According to MS-PBEl, Ni2BiSbAsP [P21] (remark: doubtful: it includes the strain energy of another functional's geometry) has a Ni2BiSbAs2–Ni2BiSbP2 mixing energy (P21 endmembers as reference) of 9.905 meV/atom.